First-principles data

crystal & space group & case & theory & remark & result \\
\hline
zinc-blende SiGe & F-43m & cobalt incorporated on the silicon sublattice, ordered alloy, total magnetic moment 2 μB for q = -1 and 3 μB for q = -2 & HISS & - & mass-weighted displacement ΔQ between charge states -1 and -2 1.59 amu^½ Å; maximum atomic displacement between charge states -1 and -2 0.06 Å \\
a-In–Ga–Zn–O with cation ratio In:Ga:Zn = 5:1:6 & - & Ga atom (bonded to 4 O; 2.57 Å from the defect) at interstitial H (charge +1; as a hydroxyl; nearest metals Zn at 2.5 Å, In at 2.5 Å, Ga at 2.6 Å, Zn at 2.7 Å and Zn at 3.0 Å) & DFT (r2SCAN) & not checked against measurements; a learned potential made the glass; includes a lasting rearrangement of the glass; without the cell's charged background, about 0.2 eV higher per unit of positive charge; with the core hole its sign may differ & initial-state gallium 1s core-electron binding energy minus its mean value in the film without defects -0.03 eV; change in the atom's initial-state Ga 1s binding energy on introducing the defect -0.07 eV \\
a parallel bilayer of PtSe2 on HfSe2 midway between AbC AbC and AbC BcA stacking & - & sites lettered from the bottom, anions in capitals, strained to a common lattice & r2SCAN+rVV10 & not checked against measurements & ΔE_stack vs. AbC AbC 26.71 meV per unit cell; interlayer distance between facing atomic planes 3.239 Å; potential step (top vacuum minus bottom vacuum) -21.2 mV \\
Cu adatom at a close-packed Ag(100) step & - & - & r2SCAN+rVV10 & - & distance to the nearest Ag atom at the step's foot 2.54 Å; Bader charge at the step's foot 0.05 e; unsigned Hirshfeld atomic spin moment at the foot of the step 0.00 μ_B \\
Ir(111) surface with a 1/4 ML (2×2) oxygen overlayer in fcc hollow sites & - & N atom (in C6H19N3Si; bonded to 2 C and Si) of reacted SiH(NMe2)3 (rearranged), adsorbed at an areal density of 0.98/nm² & r2SCAN on r2SCAN+rVV10 geometries & other products may be lower & Bader atomic charge q(N) in the electronic ground state -1.58 e \\
isolated Ba⁰–Hf⁰ atom pair & - & lowest electronic state found, unrestricted calculation & scalar-relativistic ωB97M-V & unlike r2SCAN's & net number of unpaired spins at a separation of 0.6 Å 2; net number of unpaired spins at a separation of 0.7 Å 2; net number of unpaired spins at a separation of 2 Å 0.00; net number of unpaired spins at a separation of 2.2 Å 0.00; net number of unpaired spins at a separation of 2.4 Å 0.00; net number of unpaired spins at a separation of 2.6 Å 0.00 \\
polar o-HfO2 with 12.5% of the cations replaced by Y and 3.12% of the O sites left vacant as compensation & - & film orientation (111), 0% biaxial strain, Hf28Y4O62 simulation cell, one quasi-random structure & r2SCAN+rVV10 & - & mass density 9.708 g/cm³; effective polar-mode frequency 289 cm^-1 \\
second transition state in the aqueous cleavage of the Si-O bond of SiF3-OSi(NH2)3 (a cluster model of silicon oxynitride) by water (helped by H3PO4) & - & 3 further explicit waters, etchant at 1 mol/L, associative path; at this point: Si-O forms & ωB97M-V/SMD//B3LYP-D4 & - & Si-O WBO (bond to leaving group) 0.65; IAO net charge q(Si) of the central atom 2.03 e; IAO-derived partial atomic charge on the O being displaced -1.02 e; Wiberg bond index of the forming Si–O bond 0.04 \\